Calculated properties

crystal & case & functional & remark & log10 of the equilibrium fractional coverage by the intact molecule, ignoring reactions (250 °C) \\
\hline
non-crystalline SiO$_2$ with 4.1 surface OH groups per square nanometer & tetrakis(ethylmethylamido)hafnium adsorbed on a full inhibitor layer of (dimethylamino)trimethylsilane (bound by SiMe3(NMe2) + H* → SiC3H9* + C2H7N; 2.8 per nm²), less one molecule per cell,, 1.45 nm² cell, gas at 10 Pa & transition-state theory on HSE06-D3(BJ)//r²SCAN+rVV10 & not checked against measurements; one patch of a glass that a learned potential made; the slab has a lower form; with estimated vibrations & -8.6 \\